The reaction H* → H(g) (desorption of a radical) at a surface Si atom on 4H-SiC(0001) covered with H (in-plane supercell area 0.98 nm²) was studied in HSE06-D3(BJ)//r²SCAN+rVV10 (remark: not checked against measurements), where its energy change on desorption equals 3.95 eV.

Within RPBE//r²SCAN+rVV10, the reaction CH3* → CH3(g) (desorption of a radical) at a surface Ga atom at the trench's edge on β2(2×4) GaAs (001) slab with an otherwise bare surface (next to an unterminated As atom, 2.55 nm² supercell) (remark: not checked against measurements) is found to have an energy change on desorption of 1.21 eV.